First-principles data

According to HSE06, K2SiP2 [#72] has a magnetization M of 0.00 μB per atom.
According to r2SCANh, MgNi2O4 [#74] has a theoretical energy band gap of 1.85 eV.
At the r2SCAN level, Cu at infinite dilution in Fe3Co3Si2 [#224] shows a solution energy of Cu relative to its pure element of 0.71 eV, a ΔH_sol(Cu) at saturation of 0.71 eV, a change in crystal volume on incorporating a single copper impurity of 2.9 Å^3 and a change in heat of solution ΔH_sol on going from the elemental reference to saturation of 0.00 eV.
At the r2SCAN level, LiHf2ZrRu2Ir3Al2Si (100) [#44] shows an electron work function of 3.42 eV.
At the r2SCAN+U level, the neutral molybdenum vacancy in ordered YW0.5Mo0.5O3 [#14] shows a total magnetic moment change ΔM upon vacancy formation of 0.00 μ_B.
According to r2SCAN+rVV10, with faces that a learned potential relaxed and DFT didn't, TlInP2 [#122] (face: (0 0 1)) has an energy of formation of a 5 nm nanocrystal based on surface slabs optimised with an ML potential instead of DFT of 0.075 eV per atom.
According to r2SCAN, Co3FeNbTe4 [#8] has a ΔEf of -0.16 eV per atom.
At the r2SCAN level, MgBeS2 (110) [#33] shows a specific surface energy of 0.55 J m-2.